At the optB88-vdW//rev-vdW-DF2 level, decomposition of adsorbed RhCl(CO)2 to adsorbed RhCl(CO) and adsorbed CO on Rh(111) with 9.9 preadsorbed O atoms per nm² (cell cross-section 1.01 nm^2) (remark: the same calculation in rev-vdW-DF2 missed its lab check on clean surfaces' barriers; the layer rearranges into a higher form than its reference, and a lower one may exist; the search may have missed a lower arrangement of the layer; the barrier may be far too high, as the top wasn't joined to the reactant; no saddle, as the path falls straight to the products) shows an E_max(proposed path) − E(adsorbed reactant) of 1.22 eV and a barrier along the proposed path, relative to the gas-phase reactant of -0.85 eV.
At the r²SCAN+rVV10//rev-vdW-DF2 level, the reaction Mo(CH2CHCH2)Cp(CO)2* → Mo(CH2CHCH)Cp(CO)2* + H* on Mo(110) precovered with 1.7 (Cp) per nm² (cell cross-section 1.75 nm^2) (remark: the same calculation in rev-vdW-DF2 missed its lab check on clean surfaces' barriers; an adsorbed state may be short-lived; no saddle, as the path falls straight to the products) shows an E_max(proposed path) − E(adsorbed reactant) of 0.22 eV.
At the optB88-vdW//rev-vdW-DF2 level, the reaction Ru(cyclo[C(C(CH3)2)CHCHC(CH3)CHCH])(chd)* → Ru(chd)* + cyclo[C(C(CH3)2)CHCHC(CH3)CHCH]* on Ru(0001) (chd: 1,3-cyclohexadiene) (remark: the same calculation in rev-vdW-DF2 missed its lab check; a bond is so stretched that an adsorbate may be little more than its pieces; the path may not begin at the reactant's pose; no saddle was found on the path) shows an E_max(proposed path) − E(adsorbed reactant) of 0.00 eV.
According to RPBE//rev-vdW-DF2, MoCl3(ads) → MoCl2(ads) + Cl(ads) on tetragonal MoSi2(110) (Mo/Si termination) (remark: no saddle, and the path may rise further) has an E_max(proposed path) − E(adsorbed reactant) of 0.07 eV.
At the optB88-vdW//rev-vdW-DF2 level, the reaction Al(CH3)Br2* → AlBr2* + CH3* on Al-terminated Al3Ta(110) (remark: the same calculation in rev-vdW-DF2 missed its lab check; no saddle, and the path may rise further; the top lies below the separated reactants or products) shows an E_max(proposed path) − E(adsorbed reactant) of 0.43 eV and a barrier along the proposed path, relative to the gas-phase reactant of -1.64 eV.